Simulation summary

Co6AgP4 (space group P-6m2)
functional: DFT (r2SCAN)
shear modulus: 103 GPa
Young's modulus (Y): 267 GPa
ν: 0.30
ρ: 7.88 g cm⁻³
hydrostatic bulk modulus: 219 GPa
elastic anisotropy (universal index): 0.04

Cs3As2F9 (space group P-3m1)
functional: DFT (r2SCAN)
distance between the nearest arsenic and fluorine atoms: 1.85 Å
distance between the nearest cesium and fluorine atoms: 3.15 Å

FeHfMgSc (space group P4mm, No. 99)
functional: DFT (r2SCAN)
Curie temperature: 430 K
magnetic transition temperature from mean-field theory (MFT): 708 K
Weiss temperature: 708 K
spin-wave bandwidth: 593 meV

DyP3Zn3 (space group P63/mmc, No. 194)
functional: r2SCAN shifted to the HSE06 gap
n(E ⊥ c) at 589 nm: 4.09
refractive index at 589 nm for light polarized along c: 4.13

InNi4Pt (space group F-43m, No. 216)
functional: DFT (r2SCAN)
reflectance at 450 nm: 57 %
reflectance at 550 nm: 63 %
reflectance at 633 nm: 64 %
reflectance at 650 nm: 64 %

IrPt4U (space group F-43m, No. 216), 193Ir Mössbauer spectroscopy
functional: DFT (r2SCAN)
isomer shift (IS) at the Ir site relative to Ir metal: -0.76 mm/s
Mössbauer quadrupole splitting of iridium: 0.00 mm/s

BaCaMnF7 (space group P21/c)
functional: r2SCAN+U
hole effective mass along the a axis: 13 m0

InOSc3 (space group Cmcm, No. 63)
functional: DFT (r2SCAN)
reflectance at 450 nm: 43 %
reflectance at 550 nm: 46 %
reflectance at 633 nm: 43 %
reflectance at 650 nm: 43 %

Al9Pt4Y11 (space group Cmmm, No. 65)
functional: DFT (r2SCAN)
intraband plasma frequency: 2.74 eV
vF,rms: 3.74 ×10⁵ m/s
ρλ: 27.2 ×10⁻¹⁶ Ω m²
minimum plasma frequency: 1.70 eV
max. plasma freq.: 3.97 eV
ρλ along the most favorable axis: 13.7 ×10⁻¹⁶ Ω m²

CeCl6CsNa (space group P-31c, No. 163)
functional: r2SCAN+rVV10
energy above hull (E_hull): 44 meV per atom
E_coh: 3.86 eV/atom
ρ: 2.63 g cm⁻³

AgMg2Nb2O8 (space group P-1, No. 2)
functional: DFT (r2SCAN)
Ag 4d electron count per atom (filled states): 9.3
mean energy of the filled silver 4d states measured from the valence band edge: -2.84 eV
Nb 4d electron count per atom (filled states): 2.5
mean energy of the filled niobium 4d states measured from the valence band edge: -4.05 eV
O 2p electron count per atom (filled states): 5.0
mean energy of the filled oxygen 2p states measured from the valence band edge: -2.76 eV

CI12Zr6 (space group R-3, No. 148)
functional: r2SCAN+rVV10
shear modulus: 16.2 GPa
Young's modulus (Y): 38.6 GPa
ν: 0.19
ρ: 5.60 g cm⁻³
hydrostatic bulk modulus: 20.7 GPa
elastic anisotropy (universal index): 0.14

F4Mn (space group Pnma, No. 62)
functional: r2SCAN+U+rVV10
ΔEf: -2.4 eV/atom
observed: F4Mn (phase not stated): formation enthalpy = -1108 kJ/mol (298 K)

Ba2FeHO9V2 (space group P21/m, No. 11)
functional: r2SCAN+U shifted to the HSE06 gap
optical absorption edge at 1 μm⁻¹ (direct transitions only): 3.97 eV
calculated absorption threshold measured from the band-gap energy: 0.04 eV
optical absorption edge at 10 μm⁻¹ (direct transitions only): 4.42 eV
absorption coefficient at 589 nm from direct transitions: 0.00 per μm
theoretical maximum power conversion efficiency of a 0.5 μm thick solar cell from direct absorption: 0.0 %

CsPo4Rb2Ta (space group I-42m, No. 121)
functional: r2SCAN+rVV10 shifted to the HSE06 gap
n(E ⊥ c) at 589 nm: 2.95
refractive index at 589 nm for light polarized along c: 2.91

LiTl2TiCl6 (space group C2/m)
functional: r2SCAN+U+rVV10 shifted to the HSE06 gap
long-wavelength limit of the optical refractive index n∞: 1.96
electronic dielectric constant: 3.85
optical constant n at 589 nm: 2.02
optical birefringence (λ → ∞): 0.025
birefringence Δn at 589 nm: 0.029
Abbe's number: 25

FeMnRu2 (space group Imm2, No. 44)
functional: DFT (r2SCAN)
Mn 3d electron count per atom (filled states): 5.6
Mn 3d-band center vs. EF (occupied states): -2.78 eV
Fe 3d electron count per atom (filled states): 6.6
Fe 3d-band center vs. EF (occupied states): -3.06 eV
Ru 4d electron count per atom (filled states): 7.4
Ru 4d-band center vs. EF (occupied states): -2.86 eV

Sn2SiS4 (space group P21/c)
functional: r2SCAN+rVV10
avg. Bader charge (Sn): 1.10 e
avg. Bader charge (Si): 2.69 e
avg. Bader charge (S): -1.22 e

Cs2NaHoI6 (space group I4/m)
functional: r2SCAN+rVV10
mh (∥ ab): 2.7 m0
c-axis hole mass mh,c: 0.99 m0

Pd3RhSb2 (space group C2/m, No. 12)
functional: DFT (r2SCAN)
Rh 4d electron count per atom (filled states): 8.5
Rh 4d-band center vs. EF (occupied states): -2.62 eV
Pd 4d electron count per atom (filled states): 9.3
Pd 4d-band center vs. EF (occupied states): -3.19 eV
Sb 5s electron count per atom (filled states): 1.6
Sb 5s-band center vs. EF (occupied states): -10.00 eV

CuPd2W (space group P4/mmm, No. 123)
functional: DFT (r2SCAN)
ΔEf: 0.0 eV/atom

As4CuRh3Sr2 (space group P-4m2, No. 115)
functional: DFT (r2SCAN)
width of the energy range where the principal components of Re ε differ in sign: 0.00 eV
average interband contribution to Im(ε) in the 800–2500 nm range: 31

SiI2Br (space group C2/m)
functional: r2SCAN+rVV10
VB1–VB2 splitting: 0.01 eV

FeMnSb (space group Pnma, No. 62)
functional: DFT (r2SCAN)
ΔEf: 0.0 eV/atom